crystal, symmetry, system, theory, remark, result
aqueous Si-O scission with H3PO4 as the etching species (SiF3-OSiH3 cluster for SiO2), -, "no further explicit waters, etchant at 1 mol/L, associative path", ωB97M-V/SMD//B3LYP-D4, this method missed its lab check, electronic energy of the exit-channel complex relative to the separated-reactant asymptote -7.0 kJ/mol
pristine monoclinic ZrO2(-111), -, "Si atom (bonded to 4 F, and to O of the surface) of intact adsorbed SiF4, coverage 0.75 per nm²", r2SCAN ΔSCF on r2SCAN+rVV10 geometries, "its lab check passed, but had no case like this; at best metastable, as a reacted form is lower", "Si 2p3/2 binding energy (referenced to the vacuum level of the adsorbate-free surface, calibrated to one measured line) 108.69 eV"
orthorhombic Ca-Ag compound CaAg2, "Imma, no. 74", -, GGA-PBEsol, not checked against measurements, Sharvin conductance per unit area through the (111) plane 0.538 ×10¹⁵ S/m²; direction-averaged specific Sharvin conductance 0.502 ×10¹⁵ S/m²
wurtzite ZnO, P63mc, "interstitial Mg, charge +2", r2SCAN + T-matrix, "not checked against measurements; the defect's scattering is probably a little low; a charged defect's resonance can depend on the cell's size; rough, as an atom is too loosely held to be harmonic", "f_res,min from the phonon scattering phase shifts, sharp or broad resonance 0.26 THz"
Co-substituted wurtzite ZnO (8.33% cation-site substitution), -, "stress-free, one quasi-random Zn44Co4O48 cell", r2SCAN+rVV10, not checked against measurements, unit-cell parameter a 3.226 Å; c-axis lattice parameter 5.197 Å
Pt2Si, I4/mmm, "in shear on (011) along [100], other stresses relaxed", r²SCAN, -, E_strain at shear strain γ = 1.4% 1.0 meV/atom; E_strain at shear strain γ = 3.5% 6.5 meV/atom; E_strain at shear strain γ = 5.2% 14.5 meV/atom; E_strain at shear strain γ = 6.1% 19.7 meV/atom; E_strain at shear strain γ = 7% 25.8 meV/atom; E_strain at shear strain γ = 7.9% 32.7 meV/atom
tetragonal ordered Ga0.5Al0.5Sb, "P-4m2, no. 115", "Ni_i, an ordered alloy", DD-RSH-CAM, "a lower state may be missing; spin-orbit coupling matters here, and is left out; a less sure level; may be too deep; less sure for a partly filled d or f shell; this method missed its lab check", (+1/0) donor level above the valence band 1.11 eV; (+1/0) donor level below the conduction band 0.05 eV
wurtzite CdSe, P63mc, "interstitial Li, in the growth that favours it most, with chemical potentials relative to the elements of -1.41 eV for Li", r2SCAN+rVV10 with HSE06 band edges + a hydrogenic model with r2SCAN's band mass, a lower state may be missing; not checked against measurements, E_form at the VBM (q = 0) 0.64 eV
"Si0.5Ge0.5(100)-(2×1), with one Cl on each dimer atom", -, "etch step (*Ge)2GeCl2 + HCl(g) → (*Ge)GeCl3 + *GeH (HCl breaking the Ge-Ge back bond; once the site has reacted with 1 HCl), at the Ge that starts bonded to Cl at 2.17, Cl at 2.18, Ge at 2.45 and Ge at 2.46 Å, whose 2.46 Å bond breaks, 1.22 nm² cell", transition-state theory on HSE06-D3(BJ)//r2SCAN+rVV10, r2SCAN+rVV10 missed its lab check on barriers; includes the strain of a crowded layer; one random arrangement of the alloy, log10 of the reaction rate per free site in s⁻¹ from the gas phase at 1 Torr and 25 °C -23.5; log10 of the reaction rate per free site in s⁻¹ from the gas phase at 1 Torr and 250 °C -12.3; log10 of the reaction rate per free site in s⁻¹ from the gas phase at 1 Torr and 600 °C -6.1; log₁₀[k(25 °C)/s⁻¹] for reaction from the adsorbed complex -18.0; log₁₀[k(250 °C)/s⁻¹] for reaction from the adsorbed complex -5.5
β-Si3N4(0001) with 6.0 NH2 and 6.0 NH per nm², -, "band of the antisymmetric N-H stretch of NH2 bonded to Si (one mode per cell) at the reacting site before the step N-H* + N-Hf(NH2)3* → (N)2Hf(NH2)2* + NH3 (earlier: HfCl4 binds at N-H and loses Cl as HCl, then NH3 replaces the grafted group's Cl with NH2, releasing HCl (three times)), 1.5 nm² cell", r2SCAN+rVV10, such values missed their lab check in r2SCAN+rVV10, harmonic vibrational wavenumber ν̃ 3571 1/cm; anharmonic frequency (Morse estimate) 3413 1/cm; harmonic frequency with H replaced by D 2630 1/cm
Pt(111)/wz-Al0.67Sc0.33N(0001)/Pt(111) heterostructure under short-circuit conditions, -, "8 cation planes thick, ordered alloy with zigzag chains of the rarer cation, fcc Pt strained to fit the film, abrupt single-domain model, with Ta in place of the metal of the electrode's first plane at its top interface", TASK on r2SCAN+rVV10 geometries, not checked against measurements; an electrode reconstructed, "up-minus-down polarization difference in n-type SBH, averaged over both electrodes 0.35 eV"
reaction Ru(tmm)(CO)3* → Ru(CO)3* + tmm* on Al/Ru-terminated RuAl(110), -, tmm: trimethylenemethane, rev-vdW-DF2, this method missed its lab check; a pose with a barely broken bond is lower; DFT didn't follow the whole path, "intrinsic activation energy of the surface step, from the adsorbed reactant 0.22 eV"
"H2O2-mediated Sc-N cleavage of cluster Sc(OH)F(H2O)-NHSc(OH)2(H2O) (modelling ScN) in aqueous solution, O-O bond kept", -, "3 further explicit waters, etchant at 1 mol/L, an alternative to the lowest path found, a path on which the metal first binds the new group", ωB97M-V/C-PCM//B3LYP-D4, "this method missed its lab check; the metal has fewer neighbors than in many solids, so may react far more easily than its film; the metal may hold too few waters; ωB97M-V's barriers on metals are below measured ones; forms with a further bridge, which can be much lower, were left out", "free energy of activation ΔG_act (25 °C, max. rise from reactants or any prior minimum) 60.9 kJ/mol"
amorphous oxide with a metal composition of In:Ga:Zn = 2:3:1, -, "Ga atom (bonded to 4 O; 3.78 Å from the defect) at interstitial H (charge -1; as H on metal; nearest metals In at 1.9 Å, In at 2.0 Å, Ga at 2.7 Å, In at 3.1 Å and Zn at 3.2 Å)", r²SCAN, "such values missed their lab check; a learned potential made the glass; usually not the lowest form at this charge; includes a lasting rearrangement of the glass; the sign means little, as η is near 1", C_Q(⁷¹Ga) -14.3 MHz; ηQ 0.92
BN, -, "N PKA, hexagonal BN structure, bonded to 3 B, 192-atom cell at 0 K, at r2SCAN+rVV10's lattice, kicked along [0.16 -1 0.84 0.47], 60° from pointing at a bonded neighbour, on a line that passes 1.0 Å from the N atom 4.2 Å ahead", r2SCAN molecular dynamics, not checked against measurements, stored defect energy after relaxation (24.8 eV PKA) 10.91 eV
gas-phase ligand exchange Pt(CH3)3Cp + Zn(C2H5)2 → Pt(C2H5)(CH3)2Cp + Zn(C2H5)(CH3), -, -, ωB97X-D3(BJ), -, length of the first reactant's platinum–carbon bond undergoing reaction 2.05 Å; MBO(Pt–C) for the reacting bond in the first reactant 0.94; Pt partial charge in the first reactant (Hirshfeld scheme) 0.49 e; reacting Zn-C bond distance in reactant 2 1.96 Å; Mayer bond order of the reacting Zn-C bond in the second reactant 0.97; Hirshfeld charge at the Zn center of the second reactant 0.48 e